First-principles data

Task: estimate the r²SCAN result for Pd3InO6 (Cmmm).
Answer: largest magnetic moment from the spin density integrated over an atomic sphere 0.22 Bohr magnetons, mean spin-splitting energy over the uppermost 1 eV of the occupied bands 0.072 eV, mean spin-splitting energy over the first 1 eV of the unoccupied bands 0.097 eV and highest degree of spin polarisation of an electric current 36 %

Task: estimate the r²SCAN result for Zr3Mn2Rh (P4/mmm).
Answer: largest magnetic moment from the spin density integrated over an atomic sphere 3.50 Bohr magnetons

Task: estimate the r²SCAN+U result for BaCo3(CO3)4 (R3).
Answer: largest magnetic moment from the spin density integrated over an atomic sphere 2.63 Bohr magnetons

Q: What does r²SCAN give for Cu4ZnFeGe2S8 (Amm2)?
A: The largest magnetic moment from the spin density integrated over an atomic sphere is 3.20 Bohr magnetons.

Q: What does r²SCAN give for KCrZrS4 (Pm)?
A: The largest magnetic moment from the spin density integrated over an atomic sphere is 2.77 Bohr magnetons.

Task: estimate the r²SCAN result for ScMn11B (P1).
Answer: largest magnetic moment from the spin density integrated over an atomic sphere 3.57 Bohr magnetons

Task: estimate the r²SCAN+U result for Li3NpO4 (I4/mmm).
Answer: largest magnetic moment from the spin density integrated over an atomic sphere 1.71 Bohr magnetons

Task: estimate the r²SCAN result for Mn2PdZn9 (C2/m).
Answer: largest magnetic moment from the spin density integrated over an atomic sphere 3.71 Bohr magnetons